DFT results

Crystal, Space group, System, experiment, Theory, Remark, Result
Nb2Cr2C3Si, "P3m1, #156", biaxially strained by -0.5% in the (0001) plane, -, PET-OMat-S (machine-learned potential), -, average volume per atom 11.2 Å^3/atom
GeSnO2, P4mm, -, -, rev-vdW-DF2, without LO-TO splitting, ω_max(Γ) 462 cm⁻¹
AlInSc2N4, "P2/m, #10", -, -, DFT-LDA, -, Hill shear modulus 136.8 GPa; isotropic Young's modulus in the Voigt–Reuss–Hill (VRH) scheme 341.0 GPa; ν_VRH 0.247; polycrystalline longitudinal elastic wave velocity vl 8.509 km s⁻¹; transverse sound velocity vt of the polycrystalline aggregate 4.934 km s⁻¹
ZnHgSSe, "P3m1, #156", -, -, MACE-MPA-0 (machine-learned potential), -, formation energy from the elements -0.45 eV per atom
NiCoRu, "P2_1/m, #11", "+1.5% equibiaxial strain in (100), other strain components zero", -, GGA-PBEsol, -, computed bandgap energy 0.00 eV
Mg2Ge, Fm-3m, on the lattice of Mg2Sn, "unstrained Mg2Ge (antifluorite, Fm-3m): band gap = 0.54 eV (298 K)", PBE0@PBE, -, computed bandgap energy 1.15 eV
CsHfBr3, P63/mmc, -, -, LAK, -, computed bandgap energy 0.00 eV
InGaP2, Pmc21, Pm order with 67% unlike pairs, -, GGA-PBE, -, D_calc 4.352 g/cm³; mean NN distance 2.433 Å
Ti2Mo2CN3, P3m1, "-1.5% uniaxial strain along [0001], other dimensions held", -, GGA-PBE, -, mean NN distance 2.148 Å; shortest N nearest-neighbour distance 2.130 Å; maximum first-shell bond length around nitrogen 2.199 Å
PbCaTi2O6, P4/mmm, -, -, GGA-PBEsol, -, formation energy from the elements -2.78 eV per atom
AlGaP2, "P-4m2, #115", biaxially strained by +1% in the (001) plane, -, GGA-PBE, -, energy difference ΔE with respect to the unstrained lattice 1.589 meV/atom; mean in-plane normal stress in the tension-positive convention 1.270 GPa
KScHf2O6, Pmm2, -, -, GGA-PBE, -, average electron effective mass 0.83 m_0
Ge2AsScO5, "P3m1, #156", -, -, DFT-LDA, -, DOS within ~0.2 eV of EF 0.295 states/eV per atom
WSiC2, P63mc, -, -, r2SCAN meta-GGA, doubtful: it includes the strain energy of another functional's geometry, formation energy from the elements 0.24 eV per atom
molybdenum ditelluride (MoTe2), -, "two-dimensional structure, under an in-plane biaxial strain of +0.5%", -, DFT-LDA, -, ionization energy 5.17 eV
GaAlMn6C2, "P4/mmm, #123", -, -, SevenNet-0 (machine-learned potential), -, formation energy from the elements -0.20 eV per atom